Simulation summary

When Y6Zn2Bi (No. 71) is calculated with DFT-r2SCAN, the volume is 28.1 Å³ per atom. We ran r2SCAN+rVV10 on C20H25NO5 (No. 1) and found that its volume is 8.2 Å³ per atom. We ran r2SCAN+rVV10 on SrPb3Br8 (No. 166) and found that its volume is 35.4 Å³ per atom. When HfTa5Nb4 (No. 123) is calculated with DFT-r2SCAN, the volume is 18.5 Å³ per atom. We ran DFT-r2SCAN on Ni3Al2 (No. 194) and found that its volume is 12.6 Å³ per atom. When Fr2RbBiF6 (No. 14) is calculated with DFT-r2SCAN, the volume is 23.8 Å³ per atom. We ran DFT-r2SCAN on Y2ZrIr3 (No. 164) and found that its volume is 19.3 Å³ per atom. When Ca2Pd5Zn2Sb (No. 127) is calculated with DFT-r2SCAN, the volume is 17.9 Å³ per atom. When CrS2IO8 (No. 12) is calculated with r2SCAN+U, the volume is 15.9 Å³ per atom. When NiSe4 (P21/c) is calculated with r2SCAN+rVV10, the volume is 21.4 Å³ per atom. When TaPt9In2 (P4/mmm) is calculated with DFT-r2SCAN, the volume is 16.0 Å³ per atom. When Ba2Au5In3 (No. 115) is calculated with DFT-r2SCAN, the volume is 26.2 Å³ per atom.